crystal & space group & case & theory & result \\
\hline
monoclinic PbZr3O7 & P2_1/m & phosphorus substitutional on oxygen (site 6 of 7), 1 in 28 & BLYP & net spin moment of the cell 1.003 μB; largest spin moment on one atom 0.289 μB \\
tetragonal Mg4Sc5Al (110) & P4/mmm & 7.4 Å film & GGA-PBEsol & surface energy 1.23 J/m2 \\
tetragonal NbPtSi2 & P4/nmm & - & SOGGA & density of states within about 0.4 eV of the Fermi level 0.442 states/eV per atom \\
CoTi2Se4 & C2/m & (001) surface, 10.7 Å film & r²SCAN & density of states within about 0.2 eV of the Fermi level 0.322 states/eV per atom; spin polarisation near the Fermi level 13.66 %; largest spin moment on one atom 1.854 μB \\
monoclinic Cd5HgS3Se3 & Cm & gallium substitutional on cadmium (site 1 of 5), 1 in 15 & r²SCAN & calculated widest gap near the Fermi level 0.909 eV; calculated gap between filled and empty levels 0.000 eV \\
Cd2Si2P3As & C2 & - & GGA-PBEsol & calculated widest gap near the Fermi level 1.164 eV; calculated gap between filled and empty levels 1.164 eV \\
Ca3AlO & Pm-3m & - & GGA-PBEsol & bulk modulus 55 GPa \\
Ag2RhAu & Cmmm & - & GGA-PBEsol & density of states within about 0.4 eV of the Fermi level 0.827 states/eV per atom; spin polarisation near the Fermi level -15.95 %; shear modulus (Hill average) 44.38 GPa; Young's modulus (Hill average) 122.1 GPa; largest spin moment on one atom 0.445 μB; Poisson's ratio (Hill average) 0.375 \\